Calculated properties

Within transition-state theory on HSE06-D3(BJ)//r2SCAN+rVV10, Mo(CO)6 adsorbed on a full inhibitor layer of pyridine (bound by pyridine → pyridine*; 0.9 per nm²) on a-Al2O3 with a surface OH coverage of 7.2 per nm² (1.11 nm² surface unit cell, gas-phase pressure of 10 Pa) (remark: not checked against measurements; one patch of a glass that a learned potential made; the slab has a lower form; with estimated vibrations) is found to have a log10 of the equilibrium fractional coverage by the intact molecule at 250 °C, ignoring reactions of -3.8.

cubic zinc-blende Al0.75Sc0.25N with 16.7% of the cations substituted by Gd (relaxed lattice parameters and positions (zero stress), one Al28Sc12Gd8N48 SQS, no configurational averaging) was studied in HSE06 on r2SCAN+rVV10 geometries (remark: not checked against measurements), where its ΔE relative to wurtzite equals 120.0 meV per formula unit.

A Ga atom (bonded to 4 O; 3.88 Å from the defect) at an O vacancy holding one H (charge +1; as H on metal; the missing O was bonded to 2 In and 1 Ga; nearest metals Ga at 1.7 Å, In at 2.0 Å, In at 2.4 Å, Ga at 3.3 Å and Zn at 3.8 Å) in InGaZnO4 (amorphous, low density, 4.75 g/cm³) was studied in r2SCAN (remark: not checked against measurements; a learned potential made the glass; without the cell's charged background, about 0.2 eV higher per unit of positive charge; with the core hole its sign may differ), where its initial-state Ga 1s binding energy relative to the average for gallium in the defect-free film equals 0.15 eV and its initial-state chemical shift of the Ga 1s XPS binding energy from the same atom's defect-free value equals 0.12 eV.

Within RPBE//r2SCAN+rVV10, the reaction Mg(CF3COO)2* + 2 H* (on O) → Mg vacancy holding 2 H + Mg(CF3COO)2(g) at a top Mg atom (originally bonded to 5 O) on (100)-oriented MgO with a clean surface (lateral cell area of 1.41 nm²) (remark: not checked against measurements; a state may be metastable) is found to have an etch product desorption energy of 1.07 eV.

Within PBEsol (partly with r2SCAN force constants) + T-matrix and Boltzmann transport, F on As's site in cubic BAs in F-43m (neutral, F relaxed off the site, 1e20 defects/cm³) (remark: the same calculation in r2SCAN missed its lab check; from a small supercell, whose images affect the defect strongly) is found to have a phonon heat conductivity at a temperature of 200 K of 131 W m-1 K-1, a phonon heat conductivity at a temperature of 400 K of 79.7 W m-1 K-1 and a phonon heat conductivity at a temperature of 600 K of 63.5 W m-1 K-1.

The complex formed by an interstitial H atom and an O-on-S substitution in 2H-molybdenum disulfide in P63/mmc, #194 (2H polytype, at the measured lattice, charge +1, atom: S with 3 Mo at 2.39 to 2.41 Å, 4.2 Å from the defect) was studied in PBEsol ΔSCF on r2SCAN geometries (remark: such values missed their lab check, which had only other elements), where its change in sulfur 2p binding energy from its perfect-crystal value equals 0.41 eV.

The complex formed by an interstitial H atom and a C-on-Si antisite in 4H-silicon carbide in P63mc, #186 (4H polytype, charge 0, spin 1/2, on the hexagonal site of Si, about Cs symmetry, nucleus: C with 3 C at 1.57 Å and 1 H at 1.65 Å, part of the defect and with the most spin) was studied in PBEsol on HSE06 geometries, where its isotropic HFCC for ¹³C equals 63.1 MHz, its dipolar ¹³C hyperfine coupling constant T (A∥ = a_iso + 2T) equals 51.0 MHz and its net unpaired spin inside the atomic Voronoi polyhedron equals 0.432 electrons.

Within HSE06, a vacant O site with H and F introduced, near the interface of amorphous Al2O3 on amorphous InGaZnO4 (at a depth of 0.7 Å in amorphous InGaZnO4 from interface 2) (remark: one site in one model; shallow levels aren't counted) is found to have a stable charge state q for any EF in the a-InGaZnO4 gap of 2 e.